1. NiV2O6 [Amm2], (010) surface, 10.7 Å film: r2SCAN surface energy γ 0.52 J m⁻²